Calculated properties

Formula & Case & Method & Remark & Result \\
\hline
isolated system of one neutral indium atom and one neutral antimony atom & lowest-energy state found, with respect to the isolated atoms & scalar-relativistic LDA & not checked against measurements & interaction energy (0.8 Å apart) 700.3 eV; interaction energy (0.9 Å apart) 446.3 eV; interaction energy (1 Å apart) 282.8 eV; interaction energy (1.1 Å apart) 178.6 eV; interaction energy (1.2 Å apart) 113.2 eV; interaction energy (1.3 Å apart) 72.22 eV \\
an isolated pair of neutral Mn and Xe atoms & lowest electronic state found, relative to the separate atoms & scalar-relativistic ωB97M-V & not checked against measurements & interaction energy (3.5 Å apart) 0.087 eV; interaction energy (3.75 Å apart) 0.026 eV \\
isolated system of one neutral lithium atom and one neutral manganese atom & lowest-energy state found, with respect to the isolated atoms & scalar-relativistic PBE0 & not checked against measurements & interaction energy (0.3 Å apart) 703.8 eV; interaction energy (0.35 Å apart) 477.7 eV; interaction energy (0.4 Å apart) 336.1 eV; interaction energy (0.45 Å apart) 244.4 eV; interaction energy (0.5 Å apart) 182.8 eV; interaction energy (0.6 Å apart) 108.1 eV \\
isolated system of one neutral copper atom and one neutral zirconium atom & lowest-energy state found, with respect to the isolated atoms & scalar-relativistic PBE0 & not checked against measurements & interaction energy (0.25 Å apart) 11710.6 eV; interaction energy (0.3 Å apart) 7526.5 eV; interaction energy (0.35 Å apart) 5038.6 eV; interaction energy (0.4 Å apart) 3513.2 eV; interaction energy (0.45 Å apart) 2500.4 eV; interaction energy (0.5 Å apart) 1826.2 eV \\
an isolated pair of neutral Cl and Y atoms & lowest electronic state found, relative to the separate atoms & scalar-relativistic LDA & not checked against measurements & interaction energy (0.5 Å apart) 1241.7 eV; interaction energy (0.6 Å apart) 710.0 eV; interaction energy (0.7 Å apart) 442.3 eV; interaction energy (0.8 Å apart) 287.9 eV; interaction energy (0.9 Å apart) 188.5 eV; interaction energy (1 Å apart) 122.9 eV \\
isolated system of one neutral sulfur atom and one neutral krypton atom & lowest-energy state found, with respect to the isolated atoms & scalar-relativistic LDA & not checked against measurements & interaction energy (0.2 Å apart) 10692.0 eV; interaction energy (0.25 Å apart) 6564.9 eV; interaction energy (0.3 Å apart) 4265.0 eV; interaction energy (0.35 Å apart) 2925.3 eV; interaction energy (0.4 Å apart) 2102.7 eV; interaction energy (0.45 Å apart) 1554.8 eV \\
isolated system of one neutral nickel atom and one neutral zirconium atom & lowest-energy state found, with respect to the isolated atoms & scalar-relativistic LDA & not checked against measurements & interaction energy (1.2 Å apart) 33.59 eV; interaction energy (1.3 Å apart) 18.01 eV; interaction energy (1.4 Å apart) 8.518 eV; interaction energy (1.5 Å apart) 2.747 eV; interaction energy (1.6 Å apart) -0.733 eV; interaction energy (1.8 Å apart) -3.986 eV \\
an isolated pair of neutral Mo and Cd atoms & lowest electronic state found, relative to the separate atoms & scalar-relativistic MP2 & not checked against measurements & interaction energy (2.6 Å apart) -0.125 eV; interaction energy (2.8 Å apart) -0.286 eV \\
isolated system of one neutral niobium atom and one neutral silver atom & lowest-energy state found, with respect to the isolated atoms & scalar-relativistic MP2 & not checked against measurements & interaction energy (1.6 Å apart) 13.53 eV; interaction energy (1.8 Å apart) 4.975 eV; interaction energy (2 Å apart) 1.292 eV; interaction energy (2.2 Å apart) -0.516 eV; interaction energy (2.4 Å apart) -1.289 eV \\
isolated system of one neutral krypton atom and one neutral tellurium atom & lowest-energy state found, with respect to the isolated atoms & scalar-relativistic CCSD(T) & not checked against measurements & interaction energy (1.5 Å apart) 36.41 eV; interaction energy (1.6 Å apart) 25.06 eV; interaction energy (1.8 Å apart) 11.84 eV; interaction energy (2 Å apart) 5.668 eV; interaction energy (2.2 Å apart) 2.865 eV; interaction energy (2.4 Å apart) 1.654 eV \\
isolated system of one neutral titanium atom and one neutral tantalum atom & lowest-energy state found, with respect to the isolated atoms & scalar-relativistic r2SCAN & not checked against measurements & interaction energy (0.3 Å apart) 9012.5 eV; interaction energy (0.35 Å apart) 6003.4 eV; interaction energy (0.4 Å apart) 4095.1 eV; interaction energy (0.45 Å apart) 2850.2 eV; interaction energy (0.5 Å apart) 2034.7 eV; interaction energy (0.6 Å apart) 1106.9 eV \\
isolated system of one neutral germanium atom and one neutral krypton atom & lowest-energy state found, with respect to the isolated atoms & scalar-relativistic r2SCAN & not checked against measurements & interaction energy (0.6 Å apart) 1051.7 eV; interaction energy (0.7 Å apart) 584.4 eV; interaction energy (0.8 Å apart) 341.9 eV; interaction energy (0.9 Å apart) 212.5 eV; interaction energy (1 Å apart) 138.3 eV; interaction energy (1.1 Å apart) 92.49 eV \\
isolated system of one neutral chlorine atom and one neutral tellurium atom & lowest-energy state found, with respect to the isolated atoms & scalar-relativistic Hartree-Fock & not checked against measurements & interaction energy (0.6 Å apart) 956.7 eV; interaction energy (0.7 Å apart) 572.7 eV; interaction energy (0.8 Å apart) 357.5 eV; interaction energy (0.9 Å apart) 234.7 eV; interaction energy (1 Å apart) 158.9 eV; interaction energy (1.1 Å apart) 109.1 eV \\
isolated system of one neutral krypton atom and one neutral lead atom & lowest-energy state found, with respect to the isolated atoms & scalar-relativistic Hartree-Fock & not checked against measurements; lacks spin-orbit coupling, which matters here & interaction energy (1.1 Å apart) 180.1 eV; interaction energy (1.2 Å apart) 121.5 eV; interaction energy (1.3 Å apart) 83.64 eV; interaction energy (1.4 Å apart) 58.39 eV; interaction energy (1.5 Å apart) 41.13 eV; interaction energy (1.6 Å apart) 29.14 eV \\
isolated system of one neutral krypton atom and one neutral niobium atom & lowest-energy state found, with respect to the isolated atoms & scalar-relativistic ωB97M-V & not checked against measurements & interaction energy (2.2 Å apart) 1.597 eV; interaction energy (2.4 Å apart) 0.575 eV; interaction energy (2.6 Å apart) 0.173 eV; interaction energy (2.8 Å apart) 0.039 eV \\
isolated system of one neutral hafnium atom and one neutral rhenium atom & lowest-energy state found, with respect to the isolated atoms & scalar-relativistic Hartree-Fock & not checked against measurements & interaction energy (0.45 Å apart) 7154.1 eV; interaction energy (0.5 Å apart) 5024.2 eV; interaction energy (0.6 Å apart) 2545.2 eV; interaction energy (0.7 Å apart) 1365.0 eV; interaction energy (0.8 Å apart) 769.6 eV; interaction energy (0.9 Å apart) 446.0 eV \\